Simulation summary

Within GGA-PBEsol, CaRh₃Si₂ in P6/mmm is found to have an energy of formation of -0.93 eV/atom.